Calculated properties

- InAl₂GaO₆ (R3): GGA-PBE (remark: doubtful) hole mass (harmonic mean over directions) 1.625 m_e
- CdHgZn₂S₄ (Cm), (010)-oriented surface, d_slab = 7.9 Å: r²SCAN electron affinity 4.0 eV